Compound & Symmetry & Method & Density of states within about 0.2 eV of the Fermi energy [states/eV per atom] \\
\hline
tantalum tungsten carbide (TaW$_{2}$C$_{2}$) & No. 71 & LDA & 0.336 \\